Computed values

Task: estimate the DFT-PBEsol result for BiCsI6InRb [#216] (remark: doubtful: the cell and its end members may not have kept one structure).
Answer: mixing enthalpy with respect to Fm-3m Cs2InBiI6 and Fm-3m Rb2InBiI6 0.007 meV per atom